DFT results

r2SCAN+rVV10 predicts that YTe3 (space group Cmcm) has a plasma frequency of 6.02 eV, a rms Fermi velocity of 14.8 ×10⁵ m/s, a resistivity times mean free path of 20.6 ×10⁻¹⁶ Ω m², a lowest plasma frequency of 0.57 eV, a highest plasma frequency of 7.50 eV and a resistivity times mean free path along best axis of 13.4 ×10⁻¹⁶ Ω m².
r2SCAN predicts that rhombohedral Sr2PdZnAl6 (space group R-3) has a plasma frequency of 3.33 eV, a rms Fermi velocity of 6.90 ×10⁵ m/s, a resistivity times mean free path of 31.9 ×10⁻¹⁶ Ω m², a lowest plasma frequency of 3.04 eV, a highest plasma frequency of 3.46 eV and a resistivity times mean free path along best axis of 29.8 ×10⁻¹⁶ Ω m².
r2SCAN predicts that monoclinic Ti2Pd4Pt (space group C2/m) has a plasma frequency of 3.37 eV, a rms Fermi velocity of 3.95 ×10⁵ m/s, a resistivity times mean free path of 18.5 ×10⁻¹⁶ Ω m², a lowest plasma frequency of 2.86 eV, a highest plasma frequency of 3.63 eV and a resistivity times mean free path along best axis of 16.7 ×10⁻¹⁶ Ω m².
r2SCAN predicts that tetragonal Sr2Cu3Ga4Ge (space group P-4m2) has a plasma frequency of 4.91 eV, a rms Fermi velocity of 6.79 ×10⁵ m/s, a resistivity times mean free path of 14.3 ×10⁻¹⁶ Ω m², a lowest plasma frequency of 3.44 eV, a highest plasma frequency of 5.50 eV and a resistivity times mean free path along best axis of 11.5 ×10⁻¹⁶ Ω m².
r2SCAN gives monoclinic Ba5Ag (space group C2/m) a plasma frequency of 1.29 eV, a rms Fermi velocity of 2.00 ×10⁵ m/s, a resistivity times mean free path of 63.1 ×10⁻¹⁶ Ω m², a lowest plasma frequency of 0.71 eV, a highest plasma frequency of 1.93 eV and a resistivity times mean free path along best axis of 29.6 ×10⁻¹⁶ Ω m².
r2SCAN gives rhombohedral SrY2Ni9 (space group R-3m) a plasma frequency of 2.84 eV, a rms Fermi velocity of 2.46 ×10⁵ m/s, a resistivity times mean free path of 16.3 ×10⁻¹⁶ Ω m², a lowest plasma frequency of 2.39 eV, a highest plasma frequency of 3.04 eV and a resistivity times mean free path along best axis of 14.8 ×10⁻¹⁶ Ω m².
r2SCAN gives monoclinic LaMnOSe2 (space group C2/m) a plasma frequency of 2.00 eV, a rms Fermi velocity of 3.36 ×10⁵ m/s, a resistivity times mean free path of 48.6 ×10⁻¹⁶ Ω m², a lowest plasma frequency of 1.80 eV, a highest plasma frequency of 2.14 eV and a resistivity times mean free path along best axis of 45.5 ×10⁻¹⁶ Ω m².
r2SCAN predicts that cubic ScMg16Al12 (space group I-43m) has a plasma frequency of 3.73 eV, a rms Fermi velocity of 5.23 ×10⁵ m/s and a resistivity times mean free path of 21.0 ×10⁻¹⁶ Ω m².